revPBE+D3(BJ) run on LuGa2AlSe6 (R3) (remark: doubtful: the gap is so narrow that the bands may be inverted) finished: harmonic mean of the directional hole effective masses = 0.930 m_0
WC run on MgZn₄O₅ (#119), +1% biaxial strain in the (110) plane finished: harmonic mean of the directional hole effective masses = 0.595 m_0